DFT results

## TaW2Mo (space group F-43m, cubic)
r2SCAN results
Ta 5d partial density of states at the Fermi level per eV per Ta atom: 0.24
W 5d partial density of states at the Fermi level per eV per W atom: 0.35
Mo 4d partial density of states at the Fermi level per eV per Mo atom: 0.45

## C14H15O22S4Sc3 (space group P-1, triclinic)
r2SCAN+rVV10 results
electron occupation of the 2p subshell per oxygen atom: 4.9
O 2p-band center vs. VBM (occupied states): -2.92 eV
electron occupation of the 3p subshell per sulfur atom: 1.5
S 3p-band center vs. VBM (occupied states): -6.60 eV

## Sr3Al4Si2 (space group C2/m, monoclinic)
r2SCAN results
CIELAB lightness: 71
redness (a*): 0.00
CIELAB b* (+ yellow, − blue): 0.00
metric chroma C*ab: 0.00

## PbMnCr2O8 (space group C2/m, monoclinic)
r2SCAN+U results
energy separation to the next valence band of the same spin: 0.00 eV

## CsNa(NO3)2 (space group C2/c, monoclinic)
r2SCAN results
VB1–VB2 splitting: 0.00 eV

## ordered Sn0.5Ge0.5S2 (space group C2/m, monoclinic)
r2SCAN+rVV10 results
C11: 34.8 GPa
C12: 18.0 GPa
C13: 31.4 GPa
C22: 147 GPa
C23: 35.3 GPa
C33: 105 GPa

## zinc tellurite (space group P2_1/c, monoclinic)
r2SCAN results
conduction-band effective mass: 0.71 mₑ

## RbLiSbCl6 (space group P312, trigonal)
r2SCAN+rVV10 results
density of states effective mass for electrons: 3.5 mₑ
effective density of states in the conduction band at room temperature: 1.7e+20 cm⁻³
energy difference from the first conduction band to the next with the same spin: 3.61 eV
hole effective mass: 32 mₑ
hole density-of-states effective mass: 19 mₑ
effective DOS Nv (T = 300 K): 2.1e+21 cm⁻³

## GdInI (space group P-3m1, trigonal)
r2SCAN+rVV10 results
unsigned quadrupole coupling constant (QCC) of In: 13.1 MHz
highest-frequency In NQR line: 2.14 MHz
principal EFG component Vzz at the I site: -5.21 ×10²¹ V/m²
asymmetry parameter η of the I EFG tensor: 0.02
unsigned quadrupole coupling constant (QCC) of I: 86.7 MHz
highest-frequency I NQR line: 26.0 MHz

## Na3CrNp2N6 (space group C2/m, monoclinic)
r2SCAN results
minimum chromium–nitrogen bond distance d_min: 2.15 Å
minimum neptunium–nitrogen bond distance d_min: 2.16 Å
minimum sodium–nitrogen bond distance d_min: 2.53 Å

## TaV2S6 (space group P-1, triclinic)
r2SCAN+rVV10 results
minimum vanadium–sulfur bond distance d_min: 2.24 Å
minimum tantalum–sulfur bond distance d_min: 2.34 Å

## Mn4Co8GaSi3 (space group R-3m, rhombohedral)
r2SCAN results
remark: metallic, and in good metals electrons carry most of the heat
bulk modulus divided by modulus of rigidity: 1.85
longitudinal sound velocity: 7.00 km/s
transverse speed of sound: 3.93 km/s
vm: 4.37 km/s
θ_Debye: 585 K
minimum lattice thermal conductivity: 1.7 W/(m K)

## C8H24Cl2N2O (space group C2/c)
r2SCAN+rVV10 shifted to the HSE06 gap results
refractive index n at 8° from [100] (λ = 589 nm): 1.59
n(589 nm) nearly ⊥ ab: 1.61
nb(589 nm): 1.62

## Ba4Mg (space group I4/mmm, tetragonal)
r2SCAN results
average Ba Bader charge: 0.32 e
average Mg Bader charge: -1.28 e

## MgZn6Ga6 (space group P6/mmm)
r2SCAN results
resistivity–mean free path product along the worst axis: 11.6 ×10⁻¹⁶ Ω m²

## Ba2Sb (space group Pnma, orthorhombic)
r2SCAN+rVV10 results
unsigned on-site spin magnetic moment (Ba, w/ SOC): 0.16 μ_B
total spin magnetic moment with spin-orbit coupling: 0.98 μB per formula unit

## K4AcNp3O12 (space group C2/m, monoclinic)
r2SCAN+U results
theoretical VBM–CBM gap: 1.8 eV

## Zr2AgC (space group R-3m, rhombohedral)
r2SCAN results
CIELAB lightness: 67
redness (a*): 13
CIELAB b* (+ yellow, − blue): -1
metric chroma C*ab: 13

## PbCu4(AsO4)3 (space group P-1, triclinic)
HSE06 results
theoretical smallest direct gap: 1.24 eV

## FeAl2I8 (space group C2/m)
r2SCAN+U+rVV10 results
theoretical smallest direct gap: 2.47 eV
theoretical SOC-corrected band gap: 2.20 eV

## NaNd2RuO6 (space group P2_1/c, monoclinic)
r2SCAN results
maximum atomic-sphere spin moment excluding 4f moments: 1.59 μ_B
average spin splitting within 1 eV below the valence band maximum: 0.020 eV
mean spin-splitting energy over the first 1 eV of the unoccupied bands: 0.011 eV
stabilization energy of the best altermagnetic state over the best competing magnetic state: 0.5 meV per magnetic atom

## La2CuZn16 (space group R3m)
r2SCAN results
cell volume per atom: 16 Å^3/atom

## Ba2TaMoN5 (space group Cmc2_1, orthorhombic)
r2SCAN results
average atomic basin volume of barium from Bader analysis: 23.2 Å³
average atomic basin volume of tantalum from Bader analysis: 11.4 Å³
average atomic basin volume of molybdenum from Bader analysis: 11.6 Å³
average atomic basin volume of nitrogen from Bader analysis: 16.2 Å³

## La4Ag3O4S4 (space group I-42m, tetragonal)
r2SCAN results
volume-normalized absorption cross section of a small nanosphere in water (400–700 nm): 1.7 μm²/μm³
volume-normalized absorption cross section of a small nanosphere in water (700–1350 nm): 2.9 μm²/μm³